Task: estimate the HSE06 hybrid DFT result for the (Si(Zr) + Si(Zr)) complex in baddeleyite (zirconia) (charge -1, spin 1/2, about C1 symmetry, nucleus: Zr with 7 O at 2.03 to 2.31 Å, 5.79 Å from the atom with the most spin) (remark: not checked against measurements; this charge is never the stable one).
Answer: ⁹¹Zr nuclear quadrupole coupling constant (NQCC) -26.8 MHz and η 0.59

Task: estimate the PBEsol on HSE06 geometries result for the (C(O) + Sc(Hf)) complex in HZO (Pc) (polar orthorhombic phase, Hf and Zr in alternate (001) planes, charge +2, spin 1/2, on the O site with 1 Hf and 2 Zr at a mean 2.11 Å, about C1 symmetry, nucleus: Zr with 6 O at 2.02 to 2.35 Å and 1 C at 2.22 Å, 2.22 Å from the atom with the most spin).
Answer: ⁹¹Zr nuclear quadrupole coupling constant (NQCC) 69.8 MHz and Voronoi atomic spin population ρ 0.111 electrons